First-principles data

crystal  space group  theory  bulk modulus [GPa]
ordered Hf0.5Ti0.5SnO4  Imm2, #44  MACE-MPA-0+D3(BJ) (machine-learned potential)  196
ordered Ge0.75Si0.25O2  P2/m, #10  rigid-ion Morse (force field)  288
Si2Ge3C7  Cm, #8  PET-MAD-S 1.6 (machine-learned potential)  126
In3GaN3As  Cm, #8  PET-OMAD-S (machine-learned potential)  98